DFT results

| Compound | Case | Method | Remark | Shortest Zn–O bond [Å] | Length of the longest zinc–oxygen bond [Å] | Interatomic distance of the Zn-C bond (substrate to adsorbate) [Å] |
|---|---|---|---|---|---|---|
| hydroxylated wurtzite ZnO(0001), with 5.6 bridging OH per nm² | surface Zn atom (bonded to 3 O, and to C of the adsorbate; 1.0 Å below the adsorbate-free surface's top heavy atom) beside reacted ZnEt2 (split into C2H5Zn (on O) and C2H5 (on Zn)), coverage 0.92 per nm² | r²SCAN+rVV10 | the slab has an unscreened polarization field; other products may be lower | 1.98 | 2.14 | 2.00 |